Computed values

Q: What does PBEsol on HSE06 geometries give for a pair made of chlorine replacing carbon and vanadium replacing silicon in 4H-silicon carbide (4H polytype, charge +2, spin 1, on the quasi-cubic site of C and the quasi-cubic site of Si, about C3v symmetry, nucleus: C with 4 Si at 1.93 to 1.96 Å and 1 V at 2.41 Å, 2.41 Å from the atom with the most spin)?
A: The ¹³C isotropic hyperfine parameter a_iso is -3.79 MHz, the b(¹³C) (where A∥ = a + 2b) is -0.11 MHz and the integrated spin magnetization in the atom's Voronoi volume is 0.027 electrons.

Q: What does PBEsol on HSE06 geometries give for a pair made of a substitutional nitrogen dopant and a substitutional silicon dopant in diamond (carbon) (charge 0, spin 1/2, about Cs symmetry, nucleus: C with 3 C at 1.48 to 1.49 Å, with the most spin)?
A: The ¹³C isotropic hyperfine parameter a_iso is 134 MHz, the b(¹³C) (where A∥ = a + 2b) is 60.5 MHz and the integrated spin magnetization in the atom's Voronoi volume is 0.506 electrons.